Within r2SCAN+rVV10, As3Ga4S2Tl [P-4m2, #115] is found to have a density of 5.61 g/cm³, an energy above competing phases of 49 meV/atom and a cohesive energy of 3.51 eV/atom.